{"formula": "Sb2STe2", "sg": "P2/m", "xc": "rev-vdW-DF2", "density [g/cm³]": 5.826, "mean distance to the nearest neighbour [Å]": 2.843, "lattice constant a [Å]": 7.182, "lattice constant b [Å]": 4.179, "lattice constant c [Å]": 10.26, "β of the conventional cell [°]": 100.8}
{"formula": "CsK2CdF5", "sg": "Immm", "xc": "LDA", "remark": "doubtful: it includes the strain energy of another functional's geometry", "energy of formation [eV/atom]": -2.70}
{"formula": "SrLaSi3", "sg": "Cmcm", "case": "(100) surface, 9.0 Å film", "xc": "r2SCAN", "calculated band gap [eV]": 0.00}
{"formula": "PtAu5Ag4", "sg": "P4/mmm", "xc": "PBEsol", "bulk modulus [GPa]": 158}
{"formula": "Zr3FeCo2Ga3", "sg": "P-62m", "xc": "MACE-MPA-0 (machine-learned potential)", "volume [Å³/atom]": 15.6}
{"formula": "(110) GaSn2Bi surface", "sg": "I-42d", "case": "t_film = 6.8 Å", "xc": "WC", "work function [eV]": 4.15}
{"formula": "h-lithium manganese borate", "case": "Zn_Li defect, substituted fraction x = 1/6", "xc": "PBEsol", "remark": "not the ground state", "substitution energy [eV]": 3.60}
{"formula": "Sc3Ir2CoSn3", "sg": "P-62m", "case": "Nb_Sc defect, substituted fraction x = 1/9", "xc": "HSE06", "remark": "doubtful", "density of states within about 0.4 eV of the Fermi level [states/eV per atom]": 0.116, "net spin moment of the cell [μB]": 2.005, "largest spin moment on one atom [μB]": 1.119}
{"formula": "(111) Mn3Ir surface", "sg": "Pm-3m", "case": "t_film = 4.1 Å", "xc": "v2-sregTM", "remark": "doubtful: the cells may be in different spin or electronic states, so their differences needn't come from the stated change", "largest spin moment on one atom [μB]": 0.005}
{"formula": "SrCuNiP2", "sg": "I-4m2", "case": "(100) surface, 10.0 Å film", "xc": "PBEsol", "calculated band gap [eV]": 0.00}
{"formula": "NbMoNi14", "sg": "P4/mmm", "case": "Zn_Ni defect (site 2 of 5), substituted fraction x = 1/28", "xc": "MS1", "density of states within about 0.4 eV of the Fermi level [states/eV per atom]": 0.671, "spin polarisation near the Fermi level [%]": -36.27, "net spin moment of the cell [μB]": 6.795, "largest spin moment on one atom [μB]": 1.057}
{"formula": "elpasolite caesium sodium bismuth chloride", "case": "O_Cl defect, substituted fraction x = 1/18", "xc": "LDA", "net spin moment of the cell [μB]": 1, "largest spin moment on one atom [μB]": 0.287}
{"formula": "BaIrO5", "sg": "P-1", "case": "Ru_Ir defect, substituted fraction x = 1/4", "xc": "r2SCAN", "lattice constant a [Å]": 4.845, "lattice constant b [Å]": 5.979, "lattice constant c [Å]": 6.877, "mean distance from the doped site to its 6 nearest neighbours [Å]": 1.879, "change in volume per atom [%]": 0.163}
{"formula": "(100) CaMgIn surface", "sg": "P4/nmm", "case": "t_film = 13.3 Å", "xc": "HSE06", "remark": "doubtful", "density of states within about 0.2 eV of the Fermi level [states/eV per atom]": 0.405}
{"formula": "BaAg4", "sg": "Fmmm", "xc": "r2SCAN", "volume [Å³/atom]": 24.9}
{"formula": "TaSi", "sg": "P2_13", "xc": "HSE06", "remark": "doubtful: it includes the strain energy of another functional's geometry", "energy of formation [eV/atom]": -0.54}
{"formula": "CuSn2", "sg": "Pnma", "case": "(100) surface, 10.7 Å film", "xc": "r²SCAN+SOC", "work function [eV]": 4.40}
{"formula": "Sc2Se3 (scandium sesquiselenide)", "sg": "Fddd", "case": "(001)-oriented surface, t_film = 17.1 Å", "xc": "PBEsol", "electron affinity [eV]": 4.51}
{"formula": "epsilon-Fe5Al8", "case": "Pd_Al defect (12-fold site), substituted fraction x = 1/16", "xc": "LDA", "density of states within about 0.4 eV of the Fermi level [states/eV per atom]": 0.638, "spin polarisation near the Fermi level [%]": -27.07, "largest spin moment on one atom [μB]": 1.818}
{"formula": "TaRh2Al", "case": "(110) slab, thickness: approx. 10 Å", "xc": "PBEsol", "density of states within about 0.2 eV of the Fermi level [states/eV per atom]": 0.684}
{"formula": "NaAlSe2", "sg": "I-42d", "case": "P_Se defect, substituted fraction x = 1/16", "xc": "r2SCAN", "net spin moment of the cell [μB]": 1, "largest spin moment on one atom [μB]": 0.454}
{"formula": "AgAlTe2 (silver aluminium telluride)", "case": "(010) slab, slab thickness ca. 9 Å, Miller indices {110} referred to the underlying cubic lattice", "xc": "TM", "ionization energy [eV]": 4.80}
{"formula": "YScIn2N4", "sg": "P4mm", "case": "(110) surface, 7.0 Å film", "xc": "HSE06", "calculated smallest direct gap [eV]": 1.736}
{"formula": "(110) Mg5Rh4Pd surface", "sg": "P4/mmm", "case": "t_film = 4.4 Å", "xc": "r2SCAN", "density of states within about 0.2 eV of the Fermi level [states/eV per atom]": 1.244}
{"formula": "ScHfZr2", "sg": "P4/mmm", "case": "neutral Zr-on-Hf antisite, 32-atom cell, from the pure elements", "xc": "HSE06", "remark": "doubtful: it includes the strain energy of another functional's geometry", "defect formation energy [eV]": -0.06}
{"formula": "(001) In2VO5 surface", "sg": "Cmcm", "case": "t_film = 15.4 Å", "xc": "HSE06", "remark": "doubtful: it includes the strain energy of another functional's geometry", "surface energy [J/m2]": 0.63}
{"formula": "Ta3Nb4Fe", "sg": "P4/mmm", "xc": "PBEsol", "density of states within about 0.4 eV of the Fermi level [states/eV per atom]": 1.079, "spin polarisation near the Fermi level [%]": 2.93, "largest spin moment on one atom [μB]": 1.050}
{"formula": "InGa4NAs4", "sg": "Cm", "case": "neutral As_Ga defect (site 4 of 4), pure-element reservoirs, 30-atom supercell", "xc": "GAM", "remark": "doubtful: it includes the strain energy of another functional's geometry", "defect formation energy [eV]": 2.23}
{"formula": "MgCd2S3", "sg": "Immm", "xc": "HSE06", "lattice constant a [Å]": 3.801, "lattice constant b [Å]": 5.376, "lattice constant c [Å]": 11.42, "density [g/cm³]": 4.915, "mean distance to the nearest neighbour [Å]": 2.661, "shortest distance between two atoms [Å]": 2.633}
{"formula": "MgYAu2", "sg": "P6_3/mmc", "case": "Cd_Mg defect, substituted fraction x = 1/8", "xc": "PBEsol", "density of states within about 0.4 eV of the Fermi level [states/eV per atom]": 0.528}
{"formula": "(100) PbSn4SeTe4 surface", "sg": "I4/mmm", "case": "t_film = 6.6 Å", "xc": "rev-vdW-DF2", "remark": "doubtful: it includes the strain energy of another functional's geometry", "surface energy [J/m2]": 0.55}
{"formula": "CuMoO4-III", "sg": "P-1", "case": "Cl substituting for O (next to 1 Cu and 2 Mo), 6.25% Cl", "xc": "HSE06", "remark": "not the ground state", "net spin moment of the cell [μB]": 3}